Simulation summary

## weberite-type Ho3TaO7
r2SCAN meta-GGA results
mean LO phonon frequency ωLO: 71 meV

## Sr2CaAl2As4 in C2/m, monoclinic
r2SCAN+rVV10 and r2SCAN results
mean LO phonon frequency ωLO: 26 meV

## rhombohedral BiAlO3 in R3c, rhombohedral
r2SCAN meta-GGA results
mean LO phonon frequency ωLO: 62 meV

## Bi3In5S12 in C2/m, monoclinic
r2SCAN meta-GGA results
mean LO phonon frequency ωLO: 25 meV

## Ti3Pd4Sb4 in I-42m, tetragonal
r2SCAN meta-GGA results
mean LO phonon frequency ωLO: 29 meV

## Ca6S5 in C2/m, monoclinic
r2SCAN+rVV10 and r2SCAN results
mean LO phonon frequency ωLO: 39 meV

## Ba3Sc2O5Te in P4/mmm, tetragonal
r2SCAN meta-GGA results
mean LO phonon frequency ωLO: 46 meV

## AuPS4 in P-1, triclinic
r2SCAN+rVV10 and r2SCAN results
mean LO phonon frequency ωLO: 49 meV

## AsPO5 in C2/c, monoclinic
r2SCAN meta-GGA results
mean LO phonon frequency ωLO: 83 meV

## La4Cu6MgS10 in P-1, triclinic
r2SCAN meta-GGA results
mean LO phonon frequency ωLO: 32 meV

## Ag2CdSiTe2Se2 in Fmm2, orthorhombic
r2SCAN+rVV10 and r2SCAN results
mean LO phonon frequency ωLO: 20 meV

## PdO2 in Pnnm
r2SCAN meta-GGA results
mean LO phonon frequency ωLO: 62 meV

## zinc thioaluminate (ZnAl2S4) in I-42m, tetragonal
r2SCAN meta-GGA results
mean LO phonon frequency ωLO: 48 meV

## AgBS2 in P2_1, monoclinic
r2SCAN meta-GGA results
mean LO phonon frequency ωLO: 25 meV

## Ba3CaSb2O9 in P-3m1, trigonal
r2SCAN meta-GGA results
mean LO phonon frequency ωLO: 54 meV

## MgInGaSe4 in I-4, tetragonal
r2SCAN+rVV10 and r2SCAN results
mean LO phonon frequency ωLO: 30 meV

## Rb3NpO4(OH)2·3H2O in C2/c, monoclinic
r2SCAN meta-GGA results
mean LO phonon frequency ωLO: 36 meV

## CuBS2 in I-42d
r2SCAN meta-GGA results
mean LO phonon frequency ωLO: 68 meV

## gamma-tellurium dioxide in P2_12_12_1, orthorhombic
r2SCAN meta-GGA results
mean LO phonon frequency ωLO: 56 meV

## Sr2MgSb2 in Cmc2_1, orthorhombic
r2SCAN+rVV10 and r2SCAN results
mean LO phonon frequency ωLO: 21 meV

## ZnIn2SnO6 in R3, rhombohedral
r2SCAN meta-GGA results
mean LO phonon frequency ωLO: 64 meV

## BaYAgSeS2 in Cmcm, orthorhombic
r2SCAN+rVV10 and r2SCAN results
mean LO phonon frequency ωLO: 26 meV

## CuGaI4 in I-4
r2SCAN+rVV10 and r2SCAN results
mean LO phonon frequency ωLO: 18 meV

## ordered Sr0.5Ca0.5SnO3 in Pmn2_1, orthorhombic
r2SCAN meta-GGA results
mean LO phonon frequency ωLO: 62 meV

## RbLuSe2 in R-3m
r2SCAN+rVV10 and r2SCAN results
mean LO phonon frequency ωLO: 24 meV

## zinc(II) oxide (ZnO) in P3m1, trigonal
r2SCAN meta-GGA results
mean LO phonon frequency ωLO: 69 meV

## ordered ZnTe0.5Se0.5 in P3m1, trigonal
r2SCAN+rVV10 and r2SCAN results
mean LO phonon frequency ωLO: 28 meV

## BiTa7O19 in P-6c2, hexagonal
r2SCAN meta-GGA results
mean LO phonon frequency ωLO: 77 meV

## ordered MgSiAs1.5P0.5 in C2, monoclinic
r2SCAN meta-GGA results
mean LO phonon frequency ωLO: 47 meV

## cubic BZO in Pm-3m, cubic
r2SCAN meta-GGA results
mean LO phonon frequency ωLO: 69 meV

## zirconium trichloride (ZrCl3) in C2/m, monoclinic
r2SCAN+rVV10 and r2SCAN results
mean LO phonon frequency ωLO: 32 meV

## Sr3Ca3As4P2 in P-62m, hexagonal
r2SCAN+rVV10 and r2SCAN results
mean LO phonon frequency ωLO: 29 meV